Calculated properties

r²SCAN gives the (110) surface of Be3WN4 in I-42m a γ_surf of 1.41 J/m².
r2SCAN+rVV10 predicts that the (3-1-21) facet of rhombohedral BiCsO2 in #148 has a γ_surf of 0.23 J/m².
r²SCAN gives the (210) surface of ZnBeSnGeN4 in Pc (remark: may be polar) a γ_surf of 1.80 J/m².
r²SCAN predicts that the (100) facet of monoclinic SnBeZnSiN4 in #7 has a γ_surf of 2.01 J/m².
r²SCAN gives the (32-1) surface of NbCu2Au15In2 in C2/m a γ_surf of 0.92 J/m².
r2SCAN+rVV10 gives the (122) facet of orthorhombic ordered CdTe0.75S0.25 in #25 a γ_surf of 0.39 J/m².
r2SCAN+rVV10 gives the (10-13) facet of trigonal Mg2CaSe3 in #164 a γ_surf of 0.64 J/m².
r²SCAN gives the (101) facet of monoclinic Ta5ZrC5 in #12 a γ_surf of 1.99 J/m².
r2SCAN+rVV10 gives the (11-22) facet of hexagonal Zr2Th in #191 a γ_surf of 1.72 J/m².
r²SCAN gives the (010) facet of orthorhombic ordered TiGe0.25Si1.75 in #24 a γ_surf of 1.94 J/m².
r2SCAN+rVV10 gives the (11-23) facet of rhombohedral InAs3O9 in #166 a γ_surf of 1.08 J/m².
r2SCAN+rVV10 predicts that the (114) surface of Ag2BeSnSe4 in I-4 has a γ_surf of 0.59 J/m².